* diffusion of the Si self-interstitial along the Σ9 (221)[1-10] symmetric tilt grain boundary in fluorite CoSi2: PBEsol (remark: not checked against measurements; a path might leave an antisite behind; the defect's lowest form includes an antisite, and might come apart) lowest-direction migration energy relative to bulk -2.05 eV, migration barrier in the easiest direction minus the bulk's, plus the segregation energy -2.70 eV
* adlayer of iPr-amd on Ni/Si-terminated NiSi(010) (axes b < a < c), 1.73 nm² cell, iPr-amd: N,N'-diisopropylacetamidinate: RPBE//rev-vdW-DF2 (remark: not checked against measurements; a forced packing, past saturation) adlayer energy of formation normalized per adsorbate, 2.3 adsorbates per nm², reference gases CH4, NH3 and H2 9.99 eV
* elementary step Sc(cyclo[C(CH2)CHCHCHCH])* → Sc* + cyclo[C(CH2)CHCHCHCH]* over Al3Sc(111) with mixed Al/Sc termination: rev-vdW-DF2 (remark: a much lower path may exist; DFT didn't follow the whole path) length of the breaking Sc-C bond in the transition state 4.13 Å, ν‡ (magnitude of the imaginary frequency, fixed slab) 51 cm⁻¹, transition-state net Bader charge of the adsorbate -0.52 e, ZPE correction to the forward barrier -0.02 eV
* zinc-blende Si0.5Ge0.5, Ga–vacancy defect pair (Ga_Si–Vac_Si), alloy with ordered site occupancy, spin-only moment 1 μ_B at charge state -2, 0 μ_B at charge state -3: DD-r²SCAN (remark: the same atoms are lower as another defect; the pair isn't bound at some charges) ΔQ in the one-dimensional configuration coordinate diagram (-2/-3) 2.35 amu^½ Å, largest shift in atomic position between the relaxed -2 and -3 charge states 0.12 Å
* amorphous Si3N4 with 4.3 NH2 and 4.3 NH per nm², reaction [C4H6O2]H* + RuO4 → [C4H6O2]ORuO2(OH)* at a full inhibitor layer of butanoic acid (bound by nPrCOOH + NH2* → C4H7O2* + NH3; 4.3 per nm²), 1.16 nm² cell: r²SCAN+rVV10 (remark: not checked against measurements; its edge-sharing tetrahedra may be unusually reactive; one patch of a glass that a learned potential made; the slab has a lower form) ΔE‡ relative to the separated reactants 0.62 eV, E_TS − E_IS, with the adsorbed state as initial state (IS) 1.22 eV, energy of the adsorbed products relative to the separated reactants -1.27 eV
* TaCl5(C2H4) → TaCl4(C2H4) + Cl (gas phase): PBE0-D3(BJ)//ωB97X-D3(BJ) (remark: not checked against measurements) BDE at 0 K 3.39 eV
* an interstitial O2 molecule in amorphous Ga-Zn oxide (Ga:Zn = 5:1), at a site beside a void where it rests at charge 0 as a triplet O2 molecule, with O bonded to no metal, and O bonded to no metal: HSE06 (remark: a learned potential made the glass; not checked against measurements, and a related check on crystals missed; one site in one model) effective U of the defect 0.44 eV
* F at the coincidence interface of W(001) with TiN(001), one solute atom per 0.80 nm², matched at 8:9 surface cells, rotated by 45°, TiN strained by -0.2% and -0.2%: r2SCAN (remark: not checked against measurements; an idealized interface, with no sites tried inside the TiN) surface segregation energy E_seg^surf relative to substitution in bulk W, solute on the W fracture surface (negative if bound) -7.21 eV